Calculated properties

Within GGA-PBEsol, orthorhombic Cu3 Ni3 V2 [No. 47] (+2.4% uniaxial strain parallel to [010]) is found to have an atomic volume of 11.6 Å³ per atom.
monoclinic Au8 Ba2 Bi3 P1 [No. 6] was studied in r²SCAN (remark: doubtful: it includes the strain energy of another functional's geometry), where its E_form equals -0.28 eV atom⁻¹.